Simulation summary

When a neutral Cᵢ center in Bi₄As₃ (R-3m, #166) (28-atom cell, Bi-rich) is calculated with r2SCAN+D4+SOC (remark: doubtful: it includes the strain energy of another functional's geometry), the ΔE_f is 2.79 eV. We ran DFT (PBEsol) on a neutral v_Al center (site 1 of 5) in AlN (R3m, #160) (70-atom cell, N-rich) and found that its ΔE_f is 6.72 eV. We ran PET-OMAD-S (machine-learned potential) on a neutral Zr_Ge center in Zr₃Ge (P1, #1) (32-atom cell, Zr-rich) and found that its ΔE_f is 0.84 eV. When a neutral C interstitial in Y3Au2Ag3 (P31m) (24-atom cell, from the pure elements) is calculated with DFT (r2SCAN), the ΔE_f is 1.62 eV. We ran DFT (LDA) on a neutral Zr_Mg center (site 4 of 5) in CaMg₁₄Zr (P4/mmm, #123) (32-atom cell, from the pure elements) (remark: doubtful: it includes the strain energy of another functional's geometry) and found that its ΔE_f is 0.29 eV. When a neutral Al vacancy in Zr3CoAl3Sn2 (P31m) (27-atom cell, from the pure elements) is calculated with r2SCAN+rVV10, the ΔE_f is 2.10 eV. When a neutral Teᵢ center in ordered ZnS₀.₂₅Te₀.₇₅ (Amm2, #38) (32-atom cell, from the pure elements) is calculated with PET-OMat-S+D3(BJ) (machine-learned potential), the ΔE_f is 1.81 eV. When a neutral v_Co center (next to 4 Co, 3 Ni and 4 Pd) in Co₅Pd₄Ni₃ (Cm, #8) (36-atom cell, from the pure elements) is calculated with DFT (PBEsol), the ΔE_f is 1.49 eV. We ran TM on a neutral Pt vacancy (next to 3 Co, 4 Fe, 1 Ni and 4 Pt) in Fe3Co2Pt3Ni4 (Pm) (24-atom cell, from the pure elements) (remark: doubtful: it includes the strain energy of another functional's geometry) and found that its ΔE_f is 2.17 eV. When a neutral v_Te center (site 2 of 4) in Cd₃Hg₃S₂Te₄ (Pm, #6) (24-atom cell, from the pure elements) is calculated with N12 (remark: doubtful: it includes the strain energy of another functional's geometry), the ΔE_f is 1.49 eV. We ran DFT (PBEsol) on a neutral Mg_In center in ordered Mg₁.₅Zn₀.₅In (P4/mmm, #123) (24-atom cell, from the pure elements) and found that its ΔE_f is 0.08 eV. We ran DFT (LDA) on a neutral Sc_La center in LaScO₃ (P-6m2, #187) (45-atom cell, from the pure elements) (remark: doubtful: it includes the strain energy of another functional's geometry) and found that its ΔE_f is -0.23 eV.